Formula & Space group & Theory & Result \\
\hline
Bi4MoWO12 & C2 & PET-OMat-S (machine-learned potential) & Hill-averaged shear modulus G_H 40.47 GPa; Young's modulus (Voigt–Reuss–Hill average) 99.75 GPa; highest zone-center phonon frequency of the computed cell 895.7 cm^-1; alloy formation enthalpy from the Aea2 parent compounds Bi2WO6 and Bi2MoO6 6.884 meV per atom; Poisson's ratio ν_H in the Hill approximation 0.232; polycrystalline longitudinal elastic wave velocity v_l 3.728 km/s \\
H4NCl & P-43m & SevenNet-l3i5 (machine-learned potential) & Hill-averaged shear modulus G_H 11.20 GPa; Young's modulus (Voigt–Reuss–Hill average) 29.41 GPa; single-crystal elastic constant C11 45.18 GPa; single-crystal elastic constant C12 16.64 GPa; single-crystal elastic constant C44 9.52 GPa; Poisson's ratio ν_H in the Hill approximation 0.312 \\
NaSr2O6At & Fm-3m & PBEsol & Hill-averaged shear modulus G_H 46.62 GPa; Young's modulus (Voigt–Reuss–Hill average) 118.3 GPa; single-crystal elastic constant C11 178.3 GPa; single-crystal elastic constant C12 38.67 GPa; single-crystal elastic constant C44 35.39 GPa; highest zone-center phonon frequency of the computed cell 725.1 cm^-1 \\
Hf5MnRh4 & P4/mmm & MACE-MPA-0 (machine-learned potential) & Hill-averaged shear modulus G_H 48.87 GPa; Young's modulus (Voigt–Reuss–Hill average) 133.2 GPa; single-crystal elastic constant C11 214.2 GPa; single-crystal elastic constant C12 128.4 GPa; single-crystal elastic constant C13 139.5 GPa; single-crystal elastic constant C33 210.3 GPa \\
ZnSnPBi & Cc & PET-MAD-S 1.6 (machine-learned potential) & Hill-averaged shear modulus G_H 26.87 GPa; Young's modulus (Voigt–Reuss–Hill average) 68.41 GPa; highest zone-center phonon frequency of the computed cell 322.2 cm^-1; Poisson's ratio ν_H in the Hill approximation 0.273; polycrystalline longitudinal elastic wave velocity v_l 3.695 km/s; v_t (polycrystal) 2.065 km/s \\
TaWN & P4/nmm & SevenNet-0 (machine-learned potential) & Hill-averaged shear modulus G_H 104.7 GPa; Young's modulus (Voigt–Reuss–Hill average) 281.9 GPa; single-crystal elastic constant C11 439.7 GPa; single-crystal elastic constant C12 265.1 GPa; single-crystal elastic constant C13 242.6 GPa; single-crystal elastic constant C33 377.8 GPa \\
TiTa2W2Mo4 & C2/m & PET-MAD-S 1.6 (machine-learned potential) & Hill-averaged shear modulus G_H 84.10 GPa; Young's modulus (Voigt–Reuss–Hill average) 218.8 GPa; Poisson's ratio ν_H in the Hill approximation 0.301; polycrystalline longitudinal elastic wave velocity v_l 4.740 km/s; v_t (polycrystal) 2.531 km/s; θ_D^el 331.9 K \\
K2CaSn2S4 & C2/m & SevenNet-l3i5 (machine-learned potential) & Hill-averaged shear modulus G_H 8.21 GPa; Young's modulus (Voigt–Reuss–Hill average) 21.40 GPa; Poisson's ratio ν_H in the Hill approximation 0.303; polycrystalline longitudinal elastic wave velocity v_l 3.236 km/s; v_t (polycrystal) 1.721 km/s; θ_D^el 179.9 K \\
Zn6SnO8 & Fm-3m & SevenNet-l3i5 (machine-learned potential) & Hill-averaged shear modulus G_H 48.97 GPa; Young's modulus (Voigt–Reuss–Hill average) 131.5 GPa; single-crystal elastic constant C11 181.1 GPa; single-crystal elastic constant C12 117.7 GPa; single-crystal elastic constant C44 65.53 GPa; highest zone-center phonon frequency of the computed cell 543.5 cm^-1 \\
Cd5HgSe6 & P31m & PBEsol & Hill-averaged shear modulus G_H 14.63 GPa; Young's modulus (Voigt–Reuss–Hill average) 40.12 GPa; alloy formation enthalpy from the P63mc parent compounds CdSe and HgSe 2.305 meV per atom; Poisson's ratio ν_H in the Hill approximation 0.371; polycrystalline longitudinal elastic wave velocity v_l 3.444 km/s; v_t (polycrystal) 1.558 km/s \\
Y3MnAl3Ge2 & P-62m & PBEsol & Hill-averaged shear modulus G_H 70.21 GPa; Young's modulus (Voigt–Reuss–Hill average) 168.6 GPa; single-crystal elastic constant C11 163.9 GPa; single-crystal elastic constant C12 40.99 GPa; single-crystal elastic constant C13 65.71 GPa; single-crystal elastic constant C33 176.2 GPa \\
RhNiSi3Ge & Pm & MACE-MPA-0 (machine-learned potential) & Hill-averaged shear modulus G_H 28.31 GPa; Young's modulus (Voigt–Reuss–Hill average) 79.76 GPa; highest zone-center phonon frequency of the computed cell 327.8 cm^-1; alloy formation enthalpy from the R-3m parent compounds RhNiSi4 and RhNiGe4 15.87 meV per atom; Poisson's ratio ν_H in the Hill approximation 0.409; polycrystalline longitudinal elastic wave velocity v_l 5.599 km/s \\
Na2InGaS4 & I-4 & r2SCAN & Hill-averaged shear modulus G_H 11.50 GPa; Young's modulus (Voigt–Reuss–Hill average) 31.02 GPa; single-crystal elastic constant C11 71.22 GPa; single-crystal elastic constant C12 29.13 GPa; single-crystal elastic constant C13 32.19 GPa; single-crystal elastic constant C33 29.25 GPa \\
NaBi2NbO6 & P21/c & MACE-MPA-0 (machine-learned potential) & Hill-averaged shear modulus G_H 36.00 GPa; Young's modulus (Voigt–Reuss–Hill average) 92.22 GPa; Poisson's ratio ν_H in the Hill approximation 0.281; polycrystalline longitudinal elastic wave velocity v_l 4.024 km/s; v_t (polycrystal) 2.221 km/s; θ_D^el 303.4 K \\
K2LiAgTiS4 & P1 & MACE-MPA-0+D3(BJ) (machine-learned potential) & Hill-averaged shear modulus G_H 11.78 GPa; Young's modulus (Voigt–Reuss–Hill average) 30.40 GPa; highest zone-center phonon frequency of the computed cell 476.7 cm^-1; Poisson's ratio ν_H in the Hill approximation 0.291; polycrystalline longitudinal elastic wave velocity v_l 3.717 km/s; v_t (polycrystal) 2.018 km/s \\
Al4NPAs2 & Pmm2 & PET-OMAD-S (machine-learned potential) & Hill-averaged shear modulus G_H 46.83 GPa; Young's modulus (Voigt–Reuss–Hill average) 119.4 GPa; highest zone-center phonon frequency of the computed cell 599.0 cm^-1; Poisson's ratio ν_H in the Hill approximation 0.275; empirical-model Hv 7.071 GPa; polycrystalline longitudinal elastic wave velocity v_l 6.652 km/s \\
Sr4SnSiO8 & F222 & rigid-ion Morse (force field) & Hill-averaged shear modulus G_H 19.58 GPa; Young's modulus (Voigt–Reuss–Hill average) 53.14 GPa; highest zone-center phonon frequency of the computed cell 851.9 cm^-1; alloy formation enthalpy from the Fddd parent compounds Sr2SiO4 and Sr2SnO4 16.65 meV per atom; Poisson's ratio ν_H in the Hill approximation 0.357; polycrystalline longitudinal elastic wave velocity v_l 4.514 km/s \\
K2CdCl4 & C2/m & MACE-MPA-0 (machine-learned potential) & Hill-averaged shear modulus G_H 7.20 GPa; Young's modulus (Voigt–Reuss–Hill average) 18.49 GPa; Poisson's ratio ν_H in the Hill approximation 0.285; polycrystalline longitudinal elastic wave velocity v_l 2.955 km/s; v_t (polycrystal) 1.621 km/s; θ_D^el 175.5 K \\
SrRuIrGa2 & I-4m2 & PET-OMat-S (machine-learned potential) & Hill-averaged shear modulus G_H 24.32 GPa; Young's modulus (Voigt–Reuss–Hill average) 65.14 GPa; single-crystal elastic constant C11 103.7 GPa; single-crystal elastic constant C12 29.85 GPa; single-crystal elastic constant C13 60.57 GPa; single-crystal elastic constant C33 111.7 GPa \\
Sc3Ga & Pm-3m & SevenNet-l3i5 (machine-learned potential) & Hill-averaged shear modulus G_H 21.71 GPa; Young's modulus (Voigt–Reuss–Hill average) 58.99 GPa; single-crystal elastic constant C11 90.90 GPa; single-crystal elastic constant C12 58.77 GPa; single-crystal elastic constant C44 26.56 GPa; Poisson's ratio ν_H in the Hill approximation 0.358 \\
La2Os4GaCu3C2 & I4mm & PET-MAD-S 1.6 (machine-learned potential) & Hill-averaged shear modulus G_H 67.69 GPa; Young's modulus (Voigt–Reuss–Hill average) 176.3 GPa; highest zone-center phonon frequency of the computed cell 683.4 cm^-1; Poisson's ratio ν_H in the Hill approximation 0.302; polycrystalline longitudinal elastic wave velocity v_l 4.509 km/s; v_t (polycrystal) 2.401 km/s \\
Li2CdLa3Pd3 & Amm2 & PET-OMAD-S (machine-learned potential) & Hill-averaged shear modulus G_H 19.58 GPa; Young's modulus (Voigt–Reuss–Hill average) 52.26 GPa; highest zone-center phonon frequency of the computed cell 341.8 cm^-1; alloy formation enthalpy from the P-62m parent compounds LiLaPd and CdLaPd -9.944 meV per atom; Poisson's ratio ν_H in the Hill approximation 0.335; polycrystalline longitudinal elastic wave velocity v_l 3.300 km/s \\
LuSeH & P-6m2 & PET-OMAD-S (machine-learned potential) & Hill-averaged shear modulus G_H 49.17 GPa; Young's modulus (Voigt–Reuss–Hill average) 125.1 GPa; single-crystal elastic constant C11 147.0 GPa; single-crystal elastic constant C12 58.34 GPa; single-crystal elastic constant C13 61.65 GPa; single-crystal elastic constant C33 167.4 GPa \\
Mg2Ni10As3P & C2 & PET-OMat-S (machine-learned potential) & Hill-averaged shear modulus G_H 44.21 GPa; Young's modulus (Voigt–Reuss–Hill average) 119.8 GPa; highest zone-center phonon frequency of the computed cell 403.8 cm^-1; alloy formation enthalpy from the Immm parent compounds MgNi5P2 and MgNi5As2 2.991 meV per atom; Poisson's ratio ν_H in the Hill approximation 0.354; polycrystalline longitudinal elastic wave velocity v_l 5.295 km/s \\
ordered BaSn0.75Ge2.25 & Cm & MACE-MPA-0 (machine-learned potential) & Hill-averaged shear modulus G_H 18.80 GPa; Young's modulus (Voigt–Reuss–Hill average) 48.94 GPa; highest zone-center phonon frequency of the computed cell 177.8 cm^-1; alloy formation enthalpy from the I4/mmm parent compounds BaGe3 and BaSn3 -3.622 meV per atom; Poisson's ratio ν_H in the Hill approximation 0.302; polycrystalline longitudinal elastic wave velocity v_l 3.327 km/s \\
MgCo4Ga3 & R-3m & PET-OMat-S (machine-learned potential) & Hill-averaged shear modulus G_H 82.10 GPa; Young's modulus (Voigt–Reuss–Hill average) 209.3 GPa; single-crystal elastic constant C11 280.4 GPa; single-crystal elastic constant C12 102.2 GPa; single-crystal elastic constant C13 81.16 GPa; single-crystal elastic constant C33 303.2 GPa \\
NiPdAuZn & Pmmm & SevenNet-l3i5 (machine-learned potential) & Hill-averaged shear modulus G_H 42.22 GPa; Young's modulus (Voigt–Reuss–Hill average) 115.7 GPa; Poisson's ratio ν_H in the Hill approximation 0.370; polycrystalline longitudinal elastic wave velocity v_l 4.107 km/s; v_t (polycrystal) 1.867 km/s; θ_D^el 256.1 K \\
LiAg2Cl3 & I4/mmm & PET-OMat-S+D3(BJ) (machine-learned potential) & Hill-averaged shear modulus G_H 8.96 GPa; Young's modulus (Voigt–Reuss–Hill average) 25.18 GPa; Poisson's ratio ν_H in the Hill approximation 0.405; polycrystalline longitudinal elastic wave velocity v_l 3.487 km/s; v_t (polycrystal) 1.395 km/s; θ_D^el 174.0 K \\
MnPt4Ni5 & P4/m & SevenNet-l3i5 (machine-learned potential) & Hill-averaged shear modulus G_H 65.24 GPa; Young's modulus (Voigt–Reuss–Hill average) 171.3 GPa; single-crystal elastic constant C11 224.8 GPa; single-crystal elastic constant C12 98.33 GPa; single-crystal elastic constant C13 131.4 GPa; single-crystal elastic constant C33 202.6 GPa \\
Y6CuSe3S2 & C2/m & PET-OMat-S (machine-learned potential) & Hill-averaged shear modulus G_H 39.86 GPa; Young's modulus (Voigt–Reuss–Hill average) 100.8 GPa; Poisson's ratio ν_H in the Hill approximation 0.265; polycrystalline longitudinal elastic wave velocity v_l 4.806 km/s; v_t (polycrystal) 2.719 km/s; θ_D^el 316.3 K \\
Co4FeNi3 & P-6m2 & SevenNet-l3i5 (machine-learned potential) & Hill-averaged shear modulus G_H 74.11 GPa; Young's modulus (Voigt–Reuss–Hill average) 196.5 GPa; single-crystal elastic constant C11 289.7 GPa; single-crystal elastic constant C12 171.8 GPa; single-crystal elastic constant C13 95.96 GPa; single-crystal elastic constant C33 388.8 GPa \\
Ba3In2Bi3Sb & Cm & MACE-MPA-0 (machine-learned potential) & Hill-averaged shear modulus G_H 10.76 GPa; Young's modulus (Voigt–Reuss–Hill average) 28.01 GPa; highest zone-center phonon frequency of the computed cell 114.4 cm^-1; alloy formation enthalpy from the C2/m parent compounds Ba3In2Bi4 and Ba3In2Sb4 0.082 meV per atom; Poisson's ratio ν_H in the Hill approximation 0.302; polycrystalline longitudinal elastic wave velocity v_l 2.389 km/s \\